In2AlAsSb2 [P3m1], (11-20) surface, 9.0 Å film; GGA-PBE; electron affinity 3.88 eV
HfZr3O8 [Pmm2], neutral O vacancy (site 6 of 6), 24-atom cell, from the pure elements; GGA-PBEsol; formation energy 5.98 eV
Ga2NAs [R3m], (11-20) surface, 5.4 Å film; GGA-PBE; surface energy 0.40 J/m2
Cu3In2AlO6 [C2/m], (100) surface, 21.4 Å film; MACE-MPA-0+D3(BJ) (machine-learned potential); surface energy 1.92 J/m2
Ti2Si3C5 [R3m, rhombohedral], substitutional In on the Ti site (site 2 of 2), 25% In; GGA-PBEsol; calculated gap between filled and empty levels 0.000 eV
ordered FeSe0.5Te0.5 [P-6m2, hexagonal], (11-20) surface plane, 7.8 Å film; GGA-PBEsol; work function 4.48 eV
PdSeS [P21/c, monoclinic], neutral Se vacancy, 24-atom cell, from the pure elements; GGA-PBE (remark: doubtful: it includes the strain energy of another functional's geometry); formation energy 1.30 eV
SnGeSi2O8 [P1, triclinic]; SevenNet-l3i5 (machine-learned potential); transverse speed of sound in a polycrystal 2.391 km/s; elastic Debye temperature 296.9 K
PbBr2 [R-3m], sheet, 2 layers; r2SCAN+rVV10; electron affinity 4.17 eV
ordered Mg0.5Cd0.5Te [R3m, rhombohedral], (11-20) surface plane, 9.2 Å film; GGA-PBEsol; ionization potential 5.60 eV
potassium tetrafluoroaluminate [I-4m2, tetragonal]; GGA-PBEsol; formation energy -3.25 eV/atom
cubic rubidium magnesium hydride; GW (G0W0@PBE); calculated band gap 4.34 eV
ordered Si0.5Sn0.5 [F-43m, cubic], (110) surface plane, 6.4 Å film, hydrogen-capped; HSE06@PBE; electron affinity 3.08 eV
WTi7N8 [P-3m1], neutral Ti vacancy (site 1 of 3), 32-atom cell, from the pure elements; GGA-PBEsol; formation energy 3.60 eV
ordered Mg0.5Zn0.5Te [R3m, rhombohedral]; PBE0@PBE; calculated smallest direct gap 2.879 eV
W2SSe2Te [Cm, monoclinic], isolated sheet, 1 layer; r2SCAN+D3(BJ); hole mass (harmonic mean over directions) 0.475 m_e